DFT results

Sr8In2Si (#71) was studied in r²SCAN, where its nearest neighbours (Sr–Si) equals 3.16 Å, its nearest neighbours (Sr–In) equals 3.58 Å and its nearest neighbours (Sr–Sr) equals 3.63 Å.
MoSCl (#216) was studied in r²SCAN, where its nearest neighbours (Mo–S) equals 2.33 Å and its nearest neighbours (Mo–Cl) equals 2.65 Å.
Within r²SCAN, TlAc(SeO3)2 (#148) is found to have a nearest neighbours (Se–O) of 1.70 Å, a nearest neighbours (Ac–O) of 2.51 Å and a nearest neighbours (Tl–O) of 2.94 Å.
Within r²SCAN, LiV2B6 (P6/mmm) is found to have a nearest neighbours (B–B) of 1.72 Å, a nearest neighbours (Li–B) of 2.30 Å and a nearest neighbours (V–B) of 2.30 Å.
CoAl3 (#62) was studied in r²SCAN, where its nearest neighbours (Co–Al) equals 2.42 Å.
Hg2TcBr8 (#12) was studied in r2SCAN+rVV10, where its nearest neighbours (Tc–Br) equals 2.52 Å and its nearest neighbours (Hg–Br) equals 2.70 Å.
Within r²SCAN, Cr2As3 (#12) is found to have a nearest neighbours (Cr–As) of 2.44 Å and a nearest neighbours (As–As) of 2.45 Å.
Within r2SCAN+rVV10, KIn4I5 (#87) is found to have a nearest neighbours (In–I) of 3.44 Å and a nearest neighbours (K–I) of 3.45 Å.
Y4PdAu3 (#25) was studied in r²SCAN, where its nearest neighbours (Y–Pd) equals 2.92 Å, its nearest neighbours (Pd–Au) equals 2.95 Å and its nearest neighbours (Y–Au) equals 2.97 Å.
Cr2GeVS6 (#146) was studied in r²SCAN, where its nearest neighbours (Cr–S) equals 2.39 Å, its nearest neighbours (Ge–S) equals 2.40 Å and its nearest neighbours (V–S) equals 2.44 Å.
KTl3U2S6 (C2/m) was studied in r2SCAN+rVV10, where its nearest neighbours (U–S) equals 2.53 Å, its nearest neighbours (Tl–S) equals 3.05 Å and its nearest neighbours (K–S) equals 3.06 Å.
Within r2SCAN+rVV10, Au3Sn2Bi2 (#12) is found to have a nearest neighbours (Au–Sn) of 2.74 Å and a nearest neighbours (Au–Bi) of 2.82 Å.
Na5AlO4 (pentasodium aluminate) (#59) was studied in r²SCAN, where its nearest neighbours (Al–O) equals 1.79 Å and its nearest neighbours (Na–O) equals 2.29 Å.
MnCo4Ni8 (#12) was studied in r²SCAN, where its nearest neighbours (Co–Co) equals 2.43 Å, its nearest neighbours (Co–Ni) equals 2.44 Å, its nearest neighbours (Ni–Ni) equals 2.46 Å and its nearest neighbours (Mn–Ni) equals 2.48 Å.
ZnIn2F4 (#139) was studied in r²SCAN, where its nearest neighbours (Zn–F) equals 1.99 Å and its nearest neighbours (In–F) equals 2.87 Å.
Within r2SCAN+rVV10, K2PuZrTe4 (#10) is found to have a nearest neighbours (Zr–Te) of 2.97 Å, a nearest neighbours (Pu–Te) of 3.13 Å and a nearest neighbours (K–Te) of 3.40 Å.
Be3(PO4)2·2H2O (#15) was studied in r²SCAN, where its nearest neighbours (H–O) equals 0.97 Å, its nearest neighbours (P–O) equals 1.52 Å and its nearest neighbours (Be–O) equals 1.58 Å.
Within r²SCAN, C14 TaMn2 is found to have a nearest neighbours (Mn–Mn) of 2.41 Å and a nearest neighbours (Ta–Mn) of 2.88 Å.
Within r²SCAN, In8Sn2Bi (#12) is found to have a nearest neighbours (In–Sn) of 3.04 Å, a nearest neighbours (In–In) of 3.07 Å and a nearest neighbours (In–Bi) of 3.33 Å.
NpCl2F2 (#2) was studied in r2SCAN+rVV10, where its nearest neighbours (Np–F) equals 2.21 Å and its nearest neighbours (Np–Cl) equals 2.50 Å.
Within r2SCAN+rVV10, C2PN3Cl4 (#63) is found to have a nearest neighbours (C–N) of 1.31 Å, a nearest neighbours (P–N) of 1.62 Å, a nearest neighbours (C–Cl) of 1.74 Å and a nearest neighbours (P–Cl) of 1.98 Å.
La3Rh4Ga2Si2 (#71) was studied in r²SCAN, where its nearest neighbours (Rh–Si) equals 2.40 Å, its nearest neighbours (Rh–Ga) equals 2.54 Å, its nearest neighbours (La–Rh) equals 3.09 Å and its nearest neighbours (La–Ga) equals 3.21 Å.
SrEuF4 (#123) was studied in r²SCAN, where its nearest neighbours (Eu–F) equals 2.51 Å and its nearest neighbours (Sr–F) equals 2.51 Å.
C26H16F8P2 (P-1) was studied in r2SCAN+rVV10, where its nearest neighbours (C–H) equals 1.08 Å, its nearest neighbours (C–F) equals 1.35 Å, its nearest neighbours (C–C) equals 1.38 Å and its nearest neighbours (C–P) equals 1.83 Å.